According to HSE, the (10-11) surface of Sb3Te2 [R-3m] (10.9 Å film) has a work function of 4.91 eV. At the GGA-PBEsol level, the (110) surface plane of plutonium monobismuthide (PuBi) [Fm-3m] (t_film = 8.9 Å) (remark: not the ground state) shows a work function of 3.91 eV. At the DFT-LDA level, the (110) surface plane of Co2TiSc [Fm-3m] (t_film = 4.3 Å) shows a work function of 3.32 eV. At the HSE03 level, the (110) surface plane of Rh5Fe4Mg [P4/mmm] (t_film = 4.2 Å) shows a work function of 4.44 eV. According to GGA-PBEsol, the (001) surface of Mg2Au2Ag3 [C2/m] (12.9 Å film) has a work function of 4.24 eV. At the GGA-PBEsol level, the (100) surface plane of Al3Ir [P42/mnm] (t_film = 6.5 Å) shows a work function of 4.46 eV. According to GGA-PBEsol, a (100) thin film of CoCdOS (~11 Å thick, indexed on the ordered crystal's axes, outermost Cd replaced by Pb) (remark: doubtful: the cells may differ in a second way, such as a distortion that only some of them made, so their differences needn't come from the stated change) has a work function of 4.48 eV. According to r²SCAN, the (010) surface plane of Zn2Ni4Y2La [C2/m] (t_film = 8.2 Å) has a work function of 3.39 eV. According to vdW-DF3-opt2, the (100) surface plane of NiNb5 [Cmmm] (t_film = 9.1 Å) has a work function of 4.59 eV. At the GGA-PBEsol level, the (010) surface plane of GaCo5Mn6 [Cmmm] (t_film = 12.0 Å) shows a work function of 4.77 eV. At the HSE12s level, the (010) surface plane of Hf5ScC6 [C2/m] (t_film = 14.7 Å) shows a work function of 3.86 eV. According to AM05, the (100) surface plane of Au3SbBi2 [Cmcm] (t_film = 20.4 Å) has a work function of 4.09 eV. At the GGA-PBEsol level, the (11-20) surface plane of GaAuTi4C2 [P-6m2] (t_film = 7.6 Å) shows a work function of 3.48 eV. According to GGA-PBEsol, the (110) surface of Sr3CaZn2 [P4mm] (5.4 Å film) has a work function of 2.71 eV. At the rev-vdW-DF2 level, the (100) surface of Pd7SnGe2 [I4/mmm] (4.0 Å film) shows a work function of 4.97 eV. At the BEEF-vdW level, the (0001) surface of Fe2Ni7 [P-31m] (6.0 Å film) shows a work function of 5.09 eV.